Mg$_2$SnSiAs$_4$ (#82) by r²SCAN+rVV10 -> total magnetic moment per atom 0.00 μ_B/atom
Hf$_{10}$Ge$_9$TeO$_{40}$ (#5) by DFT-r2SCAN -> total magnetic moment per atom 0.00 μ_B/atom
CuSi2O5 (Pbam) by r²SCAN+U+rVV10 (remark: the magnetic order is undecided) -> total magnetic moment per atom 0.12 μ_B/atom
lanthanum molybdenum oxide (La$_2$Mo$_2$O$_7$) (#58) by r²SCAN+U -> total magnetic moment per atom 0.00 μ_B/atom
TiAl (titanium monoaluminide) (#51) by DFT-r2SCAN -> total magnetic moment per atom 0.00 μ_B/atom
Cd$_2$Si$_2$SbAs$_3$ (#17) by r²SCAN+rVV10 -> total magnetic moment per atom 0.00 μ_B/atom
thorium tantalum carbide (ThTaC$_2$) (#62) by DFT-PBEsol -> total magnetic moment per atom 0.00 μ_B/atom
SmBO$_3$ (samarium orthoborate) (#15) by DFT-HSE06 (remark: 4f moments left out) -> total magnetic moment per atom 0.00 μ_B/atom
potassium palladium selenide (K$_2$PdSe$_2$) (#71) by r²SCAN+rVV10 -> total magnetic moment per atom 0.00 μ_B/atom
ordered PtGe$_{0.5}$Si$_{0.5}$ (#11) by DFT-r2SCAN -> total magnetic moment per atom 0.00 μ_B/atom
Pt$_2$CuAl intermetallic (#139) by r²SCAN+rVV10 -> total magnetic moment per atom 0.00 μ_B/atom
ordered Mg$_{0.5}$Zn$_{0.5}$O (#59) by DFT-r2SCAN -> total magnetic moment per atom 0.00 μ_B/atom